Calculated properties

DFT-HSE06 predicts that O_S in a sheet of BiSF (14.3% O-doped) has a calculated widest gap near the Fermi level of 2.732 eV and a calculated gap between filled and empty levels of 2.732 eV.
optPBE-vdW predicts that the (110) HfZn2Ga2 surface (space group Cmcm) (d_slab = 7.6 Å) (remark: doubtful) has a density of states within about 0.2 eV of the Fermi level of 0.346 states/eV per atom.